Computed values

[rVV10] rhombohedral Nb2CSe2 [R-3m]: formation energy = -0.76 eV per atom
[GGA-PBEsol] orthorhombic Na2CuAs [Cmcm], +2% uniaxial strain along [001] (remark: without LO-TO splitting): highest zone-center phonon frequency = 296 cm⁻¹
[HSE] cubic Co3Ni [Pm-3m] (remark: without LO-TO splitting): highest zone-center phonon frequency = 291 cm⁻¹
[LDA] cubic AgSb [Fm-3m]: volume = 22.2 Å³ per atom
[GGA-PBEsol] NaScMnCl6 [P312]: volume = 24.1 Å³ per atom
[OFR2] tetragonal ScPd4ZnGa2 [P4/mmm]: theoretical band gap = 0.00 eV
[HSEsol] 3R delafossite YCuO2, +4.5% shear strain between [11-20] and [1-100]: theoretical band gap = 3.78 eV [observed: unstrained YCuO2 (phase not stated): optical gap = 3.5 eV]
[HSEsol] MoRu3Si2 [P4/mmm]: density of states within about 0.2 eV of the Fermi level = 0.272 states/eV per atom
[LDA] trigonal Sn3S2Te4 [P3m1], on the lattice of Zr3S2Te4: density of states within about 0.2 eV of the Fermi level = 0.617 states/eV per atom
[HSE] rhombohedral Hf2V3Pt [R-3m]: bulk modulus = 194 GPa
[GGA-PBEsol] orthorhombic MnSe [Pmc21], on the lattice of MnS: mean distance from the Se site to its 4 nearest neighbours = 2.418 Å
[HSE] MgZrRuCu [P4mm] (remark: doubtful: it includes the strain energy of another functional's geometry): formation energy = -0.30 eV per atom
[GGA-PBEsol] cubic Na3AuO [Pm-3m]: elastic constant C44 = 19.36 GPa, Poisson's ratio (Hill average) = 0.240, longitudinal speed of sound in a polycrystal = 3.588 km/s, transverse speed of sound in a polycrystal = 2.098 km/s, elastic Debye temperature = 260.4 K
[PBE0] tetragonal K2SrMgBi2 [P-4m2]: bulk modulus = 18 GPa
[rVV10] Mg3Te2S [Cm]: bulk modulus = 22 GPa
[MN15] tetragonal CsSrH2F [P4/mmm], +1% biaxial strain in the (001) plane: theoretical band gap = 5.14 eV
[PET-OMAD-S (machine-learned potential)] tetragonal ZrNbAs [I4/mmm], -0.8% biaxial strain in the (001) plane: energy relative to the unstrained cell = 1.642 meV/atom, mean in-plane stress, positive in tension = -1.899 GPa
[PET-OMat-S (machine-learned potential)] tetragonal In2Ga2AlAs5 [I-4m2], +1.6% biaxial strain in the (001) plane: energy relative to the unstrained cell = 3.461 meV/atom, mean in-plane stress, positive in tension = 1.321 GPa
[SCAN] Ti6ZnSn [Pm-3]: volume = 16.8 Å³ per atom
[HSE] tetragonal MgZr6Al [P4/mmm]: volume = 21.6 Å³ per atom
[r2SCAN+rVV10] orthorhombic MnNi5 [Cmmm]: volume = 10.8 Å³ per atom
[GGA-PBEsol] trigonal ordered Hg0.125Zn0.875S [P3m1]: mean electron effective mass = 0.16 electron masses
[HSE] monoclinic BaZrAs2O8 [C2/m]: theoretical band gap = 5.74 eV
[r²SCAN] rhombohedral Mg2Cu3Sb [R-3m]: density = 6.126 g/cm³, mean distance to the nearest neighbour = 2.706 Å, lattice constant a = 5.119 Å, lattice constant c = 12.94 Å, mean distance from the Sb site to its 6 nearest neighbours = 2.614 Å